Simulation summary

When Pb3SiGe4 (R3m, #160) (on the lattice of Sn3SiGe4) is calculated with PBEsol, the density of states within about 0.2 eV of the Fermi level is 0.268 states/eV per atom. When ZrTi2B2 (I4/mmm, #139) is calculated with TM, the density of states within about 0.2 eV of the Fermi level is 0.897 states/eV per atom. When PdCd (Pm-3m, #221) (on the lattice of PdIn) is calculated with TM, the density of states within about 0.2 eV of the Fermi level is 0.416 states/eV per atom. When Ta5Pt (Cmmm, #65) is calculated with HSEsol, the density of states within about 0.2 eV of the Fermi level is 0.487 states/eV per atom. When La2MnCoSi6 (Amm2, #38) (-2.25% biaxial strain in the (001) plane) is calculated with r²SCAN+SOC, the density of states within about 0.2 eV of the Fermi level is 0.408 states/eV per atom, the energy relative to the unstrained cell is 12.03 meV/atom and the mean in-plane stress, positive in tension is -5.140 GPa. When Hf2TaN (Cmmm, #65) is calculated with HISS, the density of states within about 0.2 eV of the Fermi level is 0.312 states/eV per atom. We ran AM05 on Mg3Pt2Ag (P4/mmm, #123) and found that its density of states within about 0.2 eV of the Fermi level is 0.261 states/eV per atom. We ran r²SCAN+SOC on cubic Laves phase TaCr2 (+2.25% biaxial strain in the (111) plane, other dimensions held) and found that its density of states within about 0.2 eV of the Fermi level is 0.906 states/eV per atom, its energy relative to the unstrained cell is 23.66 meV/atom and its mean in-plane stress, positive in tension is 11.76 GPa.